Simulation summary

ordered Au2Sn0.5Si0.5Bi2 (space group Pm)
functional: HSE06
average volume per atom: 26.3 Å^3/atom

ordered Cs0.5Rb0.5HI2 (space group I422)
functional: r²SCAN+D4
average volume per atom: 39.8 Å^3/atom

TiAl4 (space group R-3m)
functional: r2SCAN
average volume per atom: 16.3 Å^3/atom

MgCdZnSe2S (space group P1)
functional: r2SCAN
average volume per atom: 24.7 Å^3/atom

Ba2SrAs2 (space group P-3m1), +1.5% biaxial strain in the (0001) plane
functional: PET-OMAD-S (machine-learned potential)
average volume per atom: 35.8 Å^3/atom

PbSe2 (space group P42/mnm)
functional: HISS
average volume per atom: 30.0 Å^3/atom

TaW5 (space group Cmmm), pressurized to 3 GPa
functional: PBEsol
average volume per atom: 15.8 Å^3/atom

PtPdCu2 (space group Fm-3m)
functional: EAM (force field)
average volume per atom: 12.9 Å^3/atom

MgLuCu2 (space group Fm-3m)
functional: LDA
average volume per atom: 16.1 Å^3/atom

Rh3PtAl4 (space group P4/mmm)
functional: BEEF-vdW
average volume per atom: 13.9 Å^3/atom

Fe3GaZn2 (space group P6/mmm)
functional: r2SCAN
remark: not the ground state
average volume per atom: 15.3 Å^3/atom

AgGaPH (space group P3m1)
functional: PBEsol
average volume per atom: 15.2 Å^3/atom